Calculated properties

- WMoO3 (R3c, #161): LDA (remark: doubtful: it includes the strain energy of another functional's geometry) Mo2O3–W2O3 mixing energy (R-3c endmembers as reference) -9.712 meV/atom
- IrPTe (Pmn21): GGA-PBEsol (remark: doubtful: the gap is so narrow that the bands may be inverted) effective mass of electrons 0.47 m_0